DFT results

According to r2SCAN, interstitial Nb in amorphous W39Si23N38 (relaxed from the largest voids, site-averaged) (remark: this method missed its lab check; a learned potential made the glass; the glass settled further at some sites; other atoms move most in some hops; an estimate, as the glass settled further at some sites; single hops understate the barrier to diffusion) has a solution energy at the easiest hop's saddle (against bulk Nb) of 0.87 eV.
At the RPBE on r2SCAN geometries level, an extra Ti atom in amorphous Ru50Zr50 (relaxed from the largest voids, mean over sites) (remark: not checked against measurements; a learned potential made the glass; some hops end in hardly any well) shows a solution energy at the easiest hop's saddle (against bulk Ti) of 1.02 eV.